| Formula | Space group | System | Method | Remark | Surface formation energy [J/m²] |
|---|---|---|---|---|---|
| InBP2 | R3m | (11-20) face, d_slab = 3.6 Å | DFT (PBE) | doubtful: it includes the strain energy of another functional's geometry | 0.08 |
| In3AsSb2 | Imm2 | (010) face, d_slab = 6.8 Å | PET-MAD-S 1.6 (machine-learned potential) | - | 0.50 |
| Al4As3Sb | Cm | (010) face, d_slab = 6.2 Å | DFT (r2SCAN) | - | 0.81 |
| δ-WN | P-6m2 | (11-20) surface, 8.5 Å film | PET-OMat-S (machine-learned potential) | - | 1.75 |
| Rh2O3(II)-type indium oxide | - | (100) face, d_slab = 4.0 Å | DFT (PBEsol) | - | 1.22 |
| Fe2CoNi | P4/mmm | (110) face, d_slab = 8.1 Å | DFT (PBEsol) | - | 2.24 |
| diiron silicide | P-3m1 | (10-10) face, d_slab = 6.7 Å | DFT (PBEsol) | - | 2.56 |
| TiTa | Cmmm | (010) face, d_slab = 4.6 Å | DFT (PBEsol) | doubtful: it includes the strain energy of another functional's geometry | 2.24 |
| ScZnAlO4 | R3m | (11-20) face, d_slab = 6.4 Å | rigid-ion Morse (force field) | - | 1.66 |
| hexagonal lithium antimonide | - | (0001) face, d_slab = 16.7 Å | RPBE+D3 | - | 0.56 |
| Si3CGe2 | P3m1 | (11-20) face, d_slab = 3.6 Å | DFT (PBE) | doubtful: it includes the strain energy of another functional's geometry | 0.49 |
| NaCl-type magnesium selenide | - | (110) face, d_slab = 5.8 Å | MACE-MPA-0+D3(BJ) (machine-learned potential) | - | 1.00 |
| LiMgPtSn | F-43m | (110) face, d_slab = 9.1 Å | DFT (PBEsol) | - | 0.97 |
| trigonal Te | P3121 | (0001) surface, 6.0 Å film | WC | doubtful: it includes the strain energy of another functional's geometry | 0.22 |
| ZrSiC2 | R3m | (11-20) face, d_slab = 9.9 Å | optB88-vdW | doubtful: it includes the strain energy of another functional's geometry | 1.48 |
| wurtzite zinc oxide | P6_3mc | (10-10) face, d_slab = 11.4 Å | WC | doubtful: it includes the strain energy of another functional's geometry | 0.99 |
| molybdenum diphosphide | C2/m | (100) face, d_slab = 11.2 Å | DFT (PBE) | - | 1.46 |
| α-LiSiNO | - | (100) face, d_slab = 5.2 Å | DFT (PBEsol) | - | 1.47 |
| cubic copper diselenide | - | (110) face, d_slab = 8.7 Å | PET-OMAD-S (machine-learned potential) | - | 0.46 |
| ZnCdTe2 | I-42d | (110) face, d_slab = 4.5 Å | MACE-MPA-0 (machine-learned potential) | - | 0.16 |
| TiIrO4 | Cmmm | (100) face, d_slab = 6.4 Å | DFT (PBE) | doubtful: it includes the strain energy of another functional's geometry | 1.09 |
| HfNbCrN3 | P3m1 | (11-20) surface, 9.5 Å film | DFT (r2SCAN) | doubtful: it includes the strain energy of another functional's geometry | 2.45 |
| GaAlNP | R3m | (11-20) face, d_slab = 3.5 Å | PBE+D3(BJ) | doubtful: it includes the strain energy of another functional's geometry | 0.75 |
| V2Al5 | P4/mbm | (100) face, d_slab = 4.5 Å | PET-OMat-S (machine-learned potential) | - | 1.92 |